| Formula | Space group | Case | Theory | Remark | Result |
|---|---|---|---|---|---|
| hexagonal La2O3 | P-3m1 | Al on La's site next to N on O's site, charge 0, spin 1/2, on the O site with 6 La at a mean 2.73 Å, about Cs symmetry, nucleus: O with 4 La at 2.36 to 2.48 Å, 4.75 Å from the atom with the most spin | DFT-HSE06 | this charge is never the stable one | net p spin on the atom (in its PAW sphere) 0.016 electrons |
| monoclinic hafnium dioxide | P2_1/c, #14 | S_O–Mg_Hf complex, charge +2, on the O site with 3 Hf at 2.04 to 2.14 Å, atom: Hf with 6 O at 2.02 to 2.24 Å and 1 S at 2.64 Å, 2.3 Å from the defect | HSE06 ΔSCF on r2SCAN geometries | such values missed their lab check, which had only other elements; the frozen core may make Hf's shifts 10 to 20% too large | core-level Hf 4f binding-energy shift (relative to the perfect crystal) 0.50 eV |
| interstitial O atom in the vicinity of the a-HfO2/a-Al2O3 interface | - | in amorphous HfO2, 3.1 Å away from interface 1, relaxed coordination 2 × Hf + 1 × O in charge state +2 and 3 × Hf in charge state -2 | DFT-HSE06 | one site in one model; a metastable level; the glass itself may hold the carrier; not converged with the cell's size; this method missed its lab check; includes rebonding | vertical level above valence band of amorphous HfO2 (charge +2 to +1) 5.40 eV; relaxation energy after the vertical transition (charge +2 to +1) 4.46 eV; mass-weighted displacement ΔQ between the charge states (+2/+1) 16.5 amu^½ Å |
| gas-phase dissociative ionization e⁻ + Pd(OH)(dmap) → Pd(OH)⁺ + dmap + 2 e⁻ | - | dmap: 1-dimethylamino-2-propoxo | B2GP-PLYP-D3(BJ)//ωB97X-D3(BJ) | not checked against measurements; the double hybrid and the other functionals disagree | thermochemical threshold energy at 0 K 12.54 eV |
| the reaction CoCp(CO)2* → Co(CO)2* + (Cp)* on Co/Si-terminated CoSi(100) precovered with 14.1 Si per nm² | - | 1.56 nm² cell | optB88-vdW//rev-vdW-DF2 | the same calculation in rev-vdW-DF2 missed its lab check on clean surfaces' barriers; the surface itself rearranges; the barrier may be too high, as the path starts above the reactants' lowest state; DFT didn't follow the whole path | activation barrier from the adsorbed reactant 0.51 eV |
| the reaction Mo(NH)(PF3)3* → Mo(NH)(PF3)2* + PF3* on Mo/N-terminated β-Mo2N(001) | - | - | harmonic transition-state theory on rev-vdW-DF2 | this method missed its lab check on barriers; only an estimate, as no saddle converged | log10 of the forward rate constant in s⁻¹ (200 °C) 13.0; log10 of the forward rate constant in s⁻¹ (300 °C) 13.0; log10 of the forward rate constant in s⁻¹ (400 °C) 12.9; log10 of the backward rate constant in s⁻¹ (300 °C, per site at unit coverages) 12.6 |
| gallium(III) arsenide | - | Ni_Ga, neutral charge state, spin moment 3 μB, defect density 1×10²⁰ cm⁻³ | PBEsol (partly with r2SCAN force constants) + T-matrix and Boltzmann transport | the same calculation in r2SCAN missed its lab check; leaves out scattering by the defect's spin or reorientation; from a small supercell, whose images affect the defect strongly; sensitive to a small gap between the defect's levels | lattice thermal conductivity at 200 K 42.9 W/(m K); lattice thermal conductivity at 400 K 21.6 W/(m K); lattice thermal conductivity at 600 K 14.1 W/(m K) |
| (CH3)2NNH2* → CH3N(CH2)NH2* + H* on Rh(111) precovered with 3.0 PF3/nm² | - | supercell area of 1.01 nm² | optB88-vdW//rev-vdW-DF2 | the same calculation in rev-vdW-DF2 missed its lab check on clean surfaces' barriers; the barrier may be too high, as the path starts above the reactants' lowest state; the layer rearranges into a higher form than its reference, and a lower one may exist | activation barrier from the adsorbed reactant 1.27 eV; energy of the transition state less that on the clean surface, both relative to the gas 0.06 eV |
| elementary step CH3NH* + * → CH2NH* + H* on NiAl(100) with Al termination | - | - | harmonic transition-state theory on r2SCAN+rVV10//rev-vdW-DF2 | the same calculation in rev-vdW-DF2 missed its lab check on barriers; the barrier may be too low, as DFT didn't follow the whole path | log10 of the forward rate constant in s⁻¹ (200 °C) 1.2; log10 of the forward rate constant in s⁻¹ (300 °C) 3.3; log10 of the forward rate constant in s⁻¹ (400 °C) 4.7; log10 of the backward rate constant in s⁻¹ (300 °C, per site at unit coverages) 0.7 |
| otherwise H-covered Si(111) | - | band of the antisymmetric B-H stretch of BH2 bonded to Si (one mode per cell) at the reacting site after the step BH3(g) → BH2* + H* (at two neighbouring top atoms (bare Si and bare Si)), 1.2 nm² cell | rev-vdW-DF2 | not checked against measurements; the product may have lower forms | infrared intensity (per cell, field normal to the surface) 0.0 km/mol |
| gallium(III) nitride | - | Fe_Ga–B_Ga complex, net spin moment: 4 μB for charge +1, 5 μB for charge 0 | DFT-HSE06 | may be a broken-symmetry spin state; such values missed their lab check | effective phonon energy (charge +1, along the +1/0 configuration coordinate) 34 meV; relaxation energy (charge 0, from the geometry of charge +1) 1.13 eV; Huang Rhys factor (charge 0, from the geometry of charge +1) 18; effective phonon energy (charge 0, along the +1/0 configuration coordinate) 60 meV; emission width at 0 K (electron capture at charge +1) 0.33 eV |
| paraguanajuatite (bismuth triselenide) | - | P_Se, 6c site, 3-fold coordinated by bismuth, average site–Bi distance 2.85 Å | r2SCAN+rVV10 with HSE06 band edges | spin-orbit coupling matters here, and is left out; a charge may not be stable; an unsure finite-size correction; this method missed its lab check | transition level above valence band (+5/-1) 0.16 eV; transition level below conduction band (+5/-1) 0.65 eV |
| reactant complex of the gas-phase reaction MoO2(acac)2 + C6H5OH → MoO2(OC6H5)(acac) + Hacac | - | singlet; second reactant: a molecular model of a phenolic hydroxyl; surface modeled: an oxidised carbon mask, or a resist; Hacac: acetylacetone (enol), acac: acetylacetonate | r2SCAN-D4//ωB97X-D3(BJ) | not checked against measurements | enthalpy at 298 K relative to the separated reactants -54.1 kJ/mol |
| β-silicon nitride | - | Al_Si, charge state q = 0, spin S = 1/2 | DFT-r2SCAN | sensitive to a small gap between the defect's levels | on-site force constant of Al (softest direction) 18.0 eV/Å²; on-site force constant of Al (intermediate direction) 27.6 eV/Å²; on-site force constant of Al (stiffest direction) 30.8 eV/Å² |
| pair of In2S3 monolayers isostructural with α-In2Se3 and stacked fourfold side to fourfold side as AcBbA (lower) and BcCaB (upper) | - | under a normal load of 1 GPa, stacking sequence read from the bottom, uppercase = anion | HSE06 on r2SCAN+rVV10 geometries | not checked against measurements; a layer's own planes slip at some shifts, so it may keep its form only by symmetry | mean electrostatic potential at the upper layer's atoms minus the lower's 27.3 mV |
| Al-doped Σ9 (114)[1-10] symmetric tilt grain boundary in bcc W | - | solute coverage of 1.17 nm⁻² | DFT-PBEsol | the same calculation in r2SCAN missed its lab check | segregation energy from its most stable site in bulk W (negative if bound) (most stable site) -0.63 eV |